Calculated properties

r²SCAN+rVV10//rev-vdW-DF2 run on decomposition of HCOOH* to CHOH* + O* on the (0001) surface of ruthenium precovered with ethylbenzene at 1.3 molecules per square nanometer, 1.59 nm² cell, PhEt: ethylbenzene (remark: the same calculation in rev-vdW-DF2 missed its lab check on clean surfaces' barriers; any barrier to entering the layer is left out) finished: transition-state energy referenced to the vapor-phase reactant = -0.47 eV